BaAlZn2Ga2 in P-3m1
functional: PET-OMat-S (machine-learned potential)
energy of formation: -0.23 eV per atom

Li2AgAl3Te6 in P31m
functional: PBEsol
energy of formation: -0.46 eV per atom